Simulation summary

gaseous AlH(NMe3), name: hydrido(trimethylamine)aluminium by ωB97M-V//ωB97X-D3(BJ) (remark: more diffuse functions might bind the anion more; the ion is at best metastable) → aluminum 3p content of the orbital containing the added electron in the fragmented negative ion 98 %, RMS orbital radius r_rms of the additional electron in the fragmented negative ion 3.0 Å